At the DFT-PBE level, ordered RuGe0.25Si0.75 (R3, no. 146) (under biaxial strain of +4.5% in the (11-20) plane) shows a volume of 14.4 Å³ per atom.

According to DFT-PBEsol, Li2CrF6 (P42/mnm, no. 136) has a lattice constant a of 4.572 Å, a lattice constant c of 8.830 Å, a density of 3.236 g/cm³ and a mean distance to the nearest neighbour of 1.864 Å.

According to PBE+U, EuZrS3 (Pnma) has a net moment of 1.40 μB per atom.

At the HSE06@PBE level, Sr2H3I (P-3m1, no. 164) (uniaxial strain ∥ [1-100]: +2%, transverse dimensions constant) shows a theoretical band gap of 3.04 eV.